AM05 gives Zn4SSe2Te (space group R3m) a formation energy of -0.59 eV per atom.

HSE06 gives CuSiSr₂ (space group R3m) (on the lattice of Sr2CuGa) a net magnetic moment of 0.13 μB per atom.